Within r2SCAN with independent particles and HSE06's gap, where absorption reaches 1 per μm, KSb(PO4)2 in R-3 (remark: by direct transitions alone, 0.34 eV above the indirect gap) is found to have a photon energy at which the absorption coefficient reaches 1 μm⁻¹ of 5.56 eV.